{"formula": "amorphous InGaZnO4 cooled from the melt at 3 K/ps", "case": "O atom (bonded to 1 Ga and 2 Zn; 3.83 Å from the defect) at interstitial H (charge -1; as a hydroxyl; nearest metals Zn at 2.5 Å, Ga at 2.7 Å, Ga at 2.8 Å, Zn at 2.8 Å and In at 2.9 Å)", "xc": "DFT-r2SCAN", "remark": "such values missed their lab check; a learned potential made the glass; metals trap two of the electrons, and in HSE06 such forms are almost never as stable as charge +1", "¹⁷O quadrupole coupling constant (C_Q) [MHz]": 5.06, "electric field gradient asymmetry parameter": 0.60}